r²SCAN+rVV10 predicts that rhombohedral BiInTeSe2 (space group R3m) has a heat of formation of -0.44 eV atom⁻¹.
r²SCAN+rVV10 predicts that orthorhombic ordered AuBr0.5Cl0.5 (space group Pmmn) has a D_calc of 8.19 g/cm3, a signed distance to the hull of all other phases (positive above) of 80 meV/atom and a cohesive energy of 2.74 eV atom⁻¹.